DFT results

Formula	Space group	Functional	Energy of formation [eV per atom]
As₂Br₃Ca₆P	C2/m	r2SCAN+rVV10	-1.80
La₃O₈PuRb₃	R3̄m	r2SCAN meta-GGA	-2.95
Zr2Ti4N3S3	C2/c	r2SCAN meta-GGA	-1.75
Y3Rh2Ir	P-3m1	r2SCAN meta-GGA	-0.89
Au₂CLa₈	C2/m	r2SCAN meta-GGA	-0.36
F₅OV₂	P1	r2SCAN+U	-3.03
C₁₀H₁₀Cl₆N₂O₂U	P1̄	r2SCAN+rVV10	-0.61
K₃SbSc₂Te₆	C2/m	r2SCAN+rVV10	-1.20
La3Y7	C2/m	r2SCAN meta-GGA	0.06
SrAgAs	P-62m	r2SCAN meta-GGA	-0.88
Mn₃O₈Sb	P6₃mc	r2SCAN+U	-1.74
Na4Co7O14	P-6	r2SCAN+U	-1.37